Crystal, Symmetry, Theory, Remark, "Energy of mixing ΔE_mix (reference states: In3AlP3As and Sb3AlP3As, both in space group Amm2) [meV per atom]"
In2SbAlP3As, Pm, DFT (LDA), doubtful: it includes the strain energy of another functional's geometry, 99.25